Calculated properties

Ba6La2Al4O15 (space group Cmc2_1) was studied in DFT-r2SCAN, where its cell volume per atom equals 15.5 Å^3/atom.